intermetallic HfRuFeGa (F-43m) | hybrid DFT (HSE06) | computed VBM–CBM gap 0.00 eV
intermetallic SrAgBi(001) surface (P4/nmm), t_film = 15.0 Å | HSE03 | computed VBM–CBM gap 0.00 eV
intermetallic CoAu8 (I4/mmm) | PBEsol+DMFT (remark: not the ground state) | computed VBM–CBM gap 0.00 eV
La5NS4 (R-3m) | HISS | computed VBM–CBM gap 0.00 eV
intermetallic W3Mo(100) surface (I4/mmm), t_film = 11.1 Å | hybrid DFT (HSE06) | computed VBM–CBM gap 0.00 eV
intermetallic MgScAu2 (Fm-3m) | HSE12s | computed VBM–CBM gap 0.00 eV
Y3ZnGa3Ge2 (P-62m), (10-10) surface, 18.3 Å film | hybrid DFT (HSE06) | computed VBM–CBM gap 0.00 eV
intermetallic Sc5Ru4In(101) surface (P4/mmm), t_film = 12.6 Å | HISS | computed VBM–CBM gap 0.00 eV
Pt2B (platinum boride), (010) slab, approximately 8 Å thick, with Pd on the outermost Pt sites | DFT (r2SCAN) | computed VBM–CBM gap 0.00 eV
intermetallic Nb6Mo5Mn(001) surface (Immm), t_film = 6.7 Å | HISS | computed VBM–CBM gap 0.00 eV
Sc4GaAlN2 (scandium gallium aluminum nitride) (P-6m2), (11-20)-oriented surface, t_film = 4.8 Å | DFT (r2SCAN) | computed VBM–CBM gap 0.00 eV
Zr4ZnSb (zirconium zinc antimonide) (P4/mcc), (101)-oriented surface, t_film = 4.3 Å | DFT (PBEsol) | computed VBM–CBM gap 0.00 eV
Ba2SrS3, (100) film, about 11 Å thick ({110} on the underlying cubic axes), with Ca for the outermost Ba | HISS | computed VBM–CBM gap 2.95 eV
Heusler HfNi2Al(110) surface, t_film = 10.6 Å | hybrid DFT (HSE06) | computed VBM–CBM gap 0.00 eV [measured: bulk HfNi2Al (Heusler, Fm-3m): band gap = 0 eV (a metal, no gap)]
SrTcO3 (strontium technetium oxide) (C2/m), (100)-oriented surface, t_film = 12.2 Å | DFT (r2SCAN) | computed VBM–CBM gap 0.65 eV
MgVN2 (R-3m), (11-20) surface, 5.8 Å film | DFT (PBEsol) | computed VBM–CBM gap 0.00 eV